First-principles data

intermetallic Rh₃IrAl₄ (P4/mmm, #123) by SevenNet-0 (machine-learned potential) -> formation energy -1.07 eV atom⁻¹
CdHfN₂ (cadmium hafnium nitride) (I4₁/amd, #141) by RPA@r2SCAN -> formation energy -0.82 eV atom⁻¹